Calculated properties

Within DFT-r2SCAN, LaSc2O4 (Cmcm) is found to have an elastic constant (C11) of 296 GPa, an elastic constant (C12) of 113 GPa, an elastic constant (C13) of 109 GPa, an elastic constant (C22) of 261 GPa, an elastic constant (C23) of 130 GPa and an elastic constant (C33) of 278 GPa.

Within r²SCAN+U, Pb2V3O9 (P1) is found to have an elastic constant (C11) of 117 GPa, an elastic constant (C12) of 30.3 GPa, an elastic constant (C13) of 48.4 GPa, an elastic constant (C22) of 82.9 GPa, an elastic constant (C23) of 33.6 GPa and an elastic constant (C33) of 163 GPa.

Within DFT-r2SCAN, GdFeC2 (Amm2) is found to have an elastic constant (C11) of 206 GPa, an elastic constant (C12) of 48.8 GPa, an elastic constant (C13) of 74.8 GPa, an elastic constant (C22) of 369 GPa, an elastic constant (C23) of 127 GPa and an elastic constant (C33) of 305 GPa.

Within DFT-r2SCAN, LiEuAsS3 (P21/c) is found to have an elastic constant (C46) of 5.1 GPa.

ZrNbO4F (P2221) was studied in DFT-r2SCAN, where its elastic constant (C11) equals 271 GPa, its elastic constant (C12) equals 61.7 GPa, its elastic constant (C13) equals 60.1 GPa, its elastic constant (C22) equals 378 GPa, its elastic constant (C23) equals 132 GPa and its elastic constant (C33) equals 251 GPa.

Within r²SCAN+rVV10, C13H8Br3CuN2O (Pc) is found to have an elastic constant (C11) of 22.6 GPa, an elastic constant (C12) of 13.8 GPa, an elastic constant (C13) of 12.3 GPa, an elastic constant (C22) of 25.4 GPa, an elastic constant (C23) of 11.2 GPa and an elastic constant (C33) of 26.0 GPa.

Bi2W2O9 (Pbcn) was studied in DFT-r2SCAN, where its elastic constant (C11) equals 140 GPa, its elastic constant (C12) equals 56.4 GPa, its elastic constant (C13) equals 26.0 GPa, its elastic constant (C22) equals 151 GPa, its elastic constant (C23) equals 18.4 GPa and its elastic constant (C33) equals 129 GPa.

HfGeTe3 (Pnma) was studied in r²SCAN+rVV10, where its elastic constant (C44) equals 12.2 GPa, its elastic constant (C55) equals 11.7 GPa and its elastic constant (C66) equals 25.4 GPa.

Within r²SCAN+rVV10, BiN3S4Cl4 (P-1) is found to have an elastic constant (C24) of -1.2 GPa, an elastic constant (C25) of -1.4 GPa, an elastic constant (C26) of 0.5 GPa, an elastic constant (C34) of -0.1 GPa, an elastic constant (C35) of -1.3 GPa and an elastic constant (C36) of 0.5 GPa.

Within r²SCAN+rVV10, C2PN3Cl4 (Cmcm) is found to have an elastic constant (C11) of 20.1 GPa, an elastic constant (C12) of 13.7 GPa, an elastic constant (C13) of 0.4 GPa, an elastic constant (C22) of 29.3 GPa, an elastic constant (C23) of 1.8 GPa and an elastic constant (C33) of 34.7 GPa.

C6H7IO3 (P21) was studied in r²SCAN+rVV10, where its elastic constant (C46) equals 1.4 GPa.

Ti2Pd3Zn (P4mm) was studied in DFT-r2SCAN, where its elastic constant (C11) equals 189 GPa, its elastic constant (C12) equals 176 GPa, its elastic constant (C13) equals 124 GPa, its elastic constant (C33) equals 268 GPa, its elastic constant (C44) equals 68.9 GPa and its elastic constant (C66) equals 115 GPa.